With HSE06, we obtain for a Ga vacancy near the interface of SiO2 on the polar faces of Al0.25Ga0.75N (1.2 Å into the Al0.25Ga0.75N from interface 2, the N face, (000-1), of Al0.25Ga0.75N against SiO2, at a site bonded to 4 N) (remark: one site in one model; a metastable level; the defect moves or rebonds away from this site; this method missed its lab check) a vertical charge transition level above the Al0.25Ga0.75N VBM (charge -1 → -2) of 2.78 eV, a reorganization energy in the final charge state, q = -1 → -2 of 0.90 eV, a vertical charge transition level above the Al0.25Ga0.75N VBM (charge -2 → -1) of 1.04 eV, a reorganization energy in the final charge state, q = -2 → -1 of 0.84 eV and a mass-weighted structural difference between the equilibrium geometries in charge states -1 and -2 of 2.5 amu^½ Å.
With HSE06, we obtain for an N vacancy near the interface of Al2O3 on Al0.25Ga0.75N(0001) (6.1 Å into the Al0.25Ga0.75N from interface 2, the N face, (000-1), of Al0.25Ga0.75N against Al2O3, at a site bonded to 4 Ga) (remark: one site in one model; a metastable level; this method missed its lab check) a vertical charge transition level above the Al0.25Ga0.75N VBM (charge +2 → +1) of 1.99 eV, a reorganization energy in the final charge state, q = +2 → +1 of 1.01 eV, a vertical charge transition level above the Al0.25Ga0.75N VBM (charge +1 → +2) of 0.06 eV, a reorganization energy in the final charge state, q = +1 → +2 of 0.92 eV and a mass-weighted structural difference between the equilibrium geometries in charge states +2 and +1 of 3.6 amu^½ Å.